First-principles data

crystal; symmetry; case; theory; remark; result
Sr3BrCl5; Amm2; -; DFT-HSE06; doubtful; reciprocal of the direction-averaged inverse hole effective mass 2.121 m_e
Zn3NaKO4; Cm; -; DFT-r2SCAN; -; static k value 9.7
ScGa2Al2N5; R3m; +0.5% biaxial strain in the (0001) plane; DFT-PBEsol; -; lowest Γ-point phonon frequency excluding acoustic modes (imaginary reported as negative) 65.04 cm^-1
CaCdF4; I41/amd; -; DFT-PBEsol; -; formation energy from the elements -3.06 eV atom⁻¹